Ga₂InAsSb₂ [No. 44] (under uniaxial strain of +4.5% in the [001] direction, other dimensions fixed) was studied in r²SCAN, where its mean distance to the nearest neighbour equals 2.650 Å, its shortest distance from In to its first shell of neighbours equals 2.697 Å and its longest distance from In to its first shell of neighbours equals 2.836 Å.

Ga₄PAs₂Bi [No. 38] was studied in r2SCAN+rVV10, where its formation energy equals -0.26 eV/atom.

FeRh2In [P4/mmm] was studied in PBEsol, where its density of states within about 0.2 eV of the Fermi level equals 0.840 states/eV per atom, its mean Fermi velocity equals 2.269 10⁵ m/s, its spin polarisation near the Fermi level equals -70.34 %, its shear modulus (Hill average) equals 43.53 GPa, its Young's modulus (Hill average) equals 121.6 GPa and its elastic constant C11 equals 214.9 GPa.

VSnS2Se2 [P-3m1] (on the lattice of NbSnS2Se2) was studied in LDA, where its density of states within about 0.2 eV of the Fermi level equals 0.350 states/eV per atom, its spin polarisation near the Fermi level equals 37.30 % and its largest spin moment on one atom equals 0.928 μB.

LaAuTe [P4/nmm] was studied in WC (remark: doubtful: it includes the strain energy of another functional's geometry), where its formation energy equals -1.08 eV/atom.

Y₂GeCl₂ [No. 12] was studied in rVV10, where its volume equals 26.5 Å³/atom.

Within SevenNet-l3i5+D3(BJ) (machine-learned potential), Cd₂Sn₂As₂BiSb [No. 5] (at a pressure of 0.5 GPa) is found to have a lowest optical phonon at the zone centre (negative if imaginary) of 29.20 cm⁻¹.

Within r2SCAN+rVV10, Ir₃S₈ [No. 148] (remark: doubtful: it includes the strain energy of another functional's geometry) is found to have a formation energy of -0.53 eV/atom.

AgNiP [No. 187] was studied in PBEsol, where its volume equals 14.2 Å³/atom.

Y2FeZnC [P4/mmm] (+3.6% uniaxial strain along [110], other dimensions held) was studied in HSE12s, where its lowest optical phonon at the zone centre (negative if imaginary) equals 71.56 cm⁻¹.

YScInN₃ [No. 156] (-2.25% biaxial strain in (101̄0), no Poisson relaxation) was studied in r²SCAN, where its mean distance to the nearest neighbour equals 2.280 Å, its shortest distance from In to its first shell of neighbours equals 2.293 Å and its longest distance from In to its first shell of neighbours equals 2.353 Å.

Within PBEsol, InGa₂Al₃P₆ [No. 25] is found to have a lowest optical phonon at the zone centre (negative if imaginary) of 66.44 cm⁻¹.

Within PET-OMat-S (machine-learned potential), Ti₂PdSi₂ [No. 127] is found to have an elastic constant C44 of 109.4 GPa, a Poisson's ratio (Hill average) of 0.243, a longitudinal speed of sound in a polycrystal of 6.932 km/s, a transverse speed of sound in a polycrystal of 4.038 km/s and an elastic Debye temperature of 542.1 K.

Within r²SCAN, WNi₃ [No. 139] is found to have a volume of 11.6 Å³/atom.

Within rVV10, Ge2S2SeTe [P3m1] is found to have a density of states within about 0.2 eV of the Fermi level of 0.424 states/eV per atom, a shear modulus (Hill average) of 11.87 GPa, a Young's modulus (Hill average) of 32.29 GPa, an elastic constant C11 of 87.89 GPa, an elastic constant C12 of 56.80 GPa and an elastic constant C13 of 15.68 GPa.

ZnCuO₂ [No. 123] was studied in r2SCAN+D3(BJ), where its density of states within about 0.4 eV of the Fermi level equals 0.360 states/eV per atom, its highest zone-centre vibration of the computed cell equals 485.6 cm⁻¹ and its energy of mixing from ZnO and CuO in the Fm-3m structure equals 0.119 meV/atom.

Within PBEsol, Ir₃Mg [No. 65] is found to have a lowest optical phonon at the zone centre (negative if imaginary) of 58.27 cm⁻¹, an electron-phonon coupling constant λ of 0.542 and an electrons' mean free path at 300 K of 4.724 nm.

Au₂Te₂Se [No. 12] was studied in PET-MAD-S 1.6 (machine-learned potential), where its volume equals 23.9 Å³/atom.

Sc₂YAl₂N₅ [No. 166] was studied in PBEsol, where its volume equals 10.6 Å³/atom.

Within LAK, InAlP₂ [No. 122] is found to have a volume of 23.5 Å³/atom.

Ca₃YLu₂Ni₆ [No. 65] was studied in vdW-DF-cx, where its density of states within about 0.4 eV of the Fermi level equals 0.617 states/eV per atom.

VIrGe [F-43m] was studied in PET-OMat-S (machine-learned potential), where its bulk modulus equals 192 GPa.

Within PBEsol, HgZn₃TeSe₃ [No. 6] (remark: without LO-TO splitting) is found to have a highest zone-center phonon frequency of 216 cm-1.

Cs2RbAsF6 [Fm-3m] (+0.8% uniaxial strain along [110]) was studied in HSE06, where its density equals 4.164 g/cm³, its mean distance to the nearest neighbour equals 2.380 Å, its shortest distance from Cs to its first shell of neighbours equals 3.356 Å, its longest distance from Cs to its first shell of neighbours equals 3.406 Å and its mean transverse strain equals -0.293 %.

LaCoAl₅ [No. 123] (at a pressure of 1.5 GPa) was studied in N12-SX, where its density of states within about 0.2 eV of the Fermi level equals 0.209 states/eV per atom.

Ti₃C₂N [No. 164] was studied in HSE06, where its elastic constant C33 equals 598.3 GPa, its elastic constant C44 equals 223.2 GPa, its Poisson's ratio (Hill average) equals 0.188, its longitudinal speed of sound in a polycrystal equals 10.71 km/s, its transverse speed of sound in a polycrystal equals 6.635 km/s and its elastic Debye temperature equals 1020 K.

Within optPBE-vdW, BaGaAlSe4 [P4/nbm] is found to have a lowest optical phonon at the zone centre (negative if imaginary) of 30.34 cm⁻¹.

Within HSE06, TiHf₃S₅Se₃ [No. 156] is found to have a mean electron effective mass of 0.95 m_e.

IrIn₆ [No. 123] was studied in r2SCAN+D3(BJ), where its volume equals 23.6 Å³/atom.

TaNbRu₂ [No. 74] was studied in RPA@r2SCAN, where its formation energy equals -0.31 eV/atom.

HfAuGa [No. 216] was studied in LDA, where its lowest optical phonon at the zone centre (negative if imaginary) equals 163.5 cm⁻¹.

beryllium selenide (BeSe) [No. 136] was studied in PBEsol0, where its computed band gap equals 4.26 eV. As measured, BeSe (adamantine, F-43m) has a band gap of 4.3 eV (300 K).